Crystal & Symmetry & Method & Remark & Result \\
\hline
tetragonal MgSeO$_4$ (magnesium selenate) & I-4, no. 82 & SevenNet-l3i5+D3(BJ) (machine-learned potential) & without LO-TO splitting & ω$_{max}$(Γ) 863 cm^-1 \\
hexagonal Ru$_5$Ti$_3$ & P-6m2, no. 187 & r2SCAN-L & doubtful: it includes the strain energy of another functional's geometry & E$_{form}$ -0.12 eV atom⁻¹ \\